{"formula": "NiCoSi2", "sg": "#26", "case": "(001) in-plane biaxial strain of -2.4%", "xc": "PBE", "computed E_gap [eV]": 0.00}
{"formula": "SnSiO4", "sg": "#65", "xc": "HSE06", "computed E_gap [eV]": 3.69}
{"formula": "GaSc3O6", "sg": "#146", "case": "same cell size and shape as In3GaO6", "xc": "PBE0", "computed E_gap [eV]": 6.23}
{"formula": "Mo2NbW", "sg": "#10", "xc": "revPBE", "computed E_gap [eV]": 0.00}
{"formula": "AlGaN2", "sg": "#156", "case": "17% unlike-species pairs, P3m1 ordering", "xc": "HSE06@PBE", "computed E_gap [eV]": 3.71}
{"formula": "Al2PAs", "sg": "#156", "case": "strained +1.2% in shear between [1-100] and [0001]", "xc": "HSE06@PBE", "computed E_gap [eV]": 2.39}
{"formula": "Au5Sb", "sg": "R32", "case": "+0.8% biaxial strain in the (0001) plane", "xc": "LAK", "computed E_gap [eV]": 0.00}
{"formula": "wurtzite zinc(II) oxide", "case": "+2% uniaxial strain parallel to [0001]", "experimental value": "unstrained ZnO (P63mc): band gap = 3.4 eV (0 K)", "xc": "revPBE+D3(BJ)", "computed E_gap [eV]": 0.80}
{"formula": "ZrHf2GeO8", "sg": "#160", "xc": "PBEsol", "computed E_gap [eV]": 2.24}
{"formula": "Sn4Rh6YLa", "sg": "#191", "xc": "vdW-DF2", "computed E_gap [eV]": 0.00}
{"formula": "SnNiTh", "sg": "#216", "xc": "SCAN", "computed E_gap [eV]": 0.43}
{"formula": "WTiTe8", "sg": "#89", "xc": "HSE06", "computed E_gap [eV]": 0.00}